Crystal & Symmetry & System & Theory & Electron affinity (EA) [eV] \\
\hline
PbSnSe$_2$(1 0 0) surface & P4/nmm, No. 129 & 8.7 Å film & DFT (r2SCAN) & 3.6 \\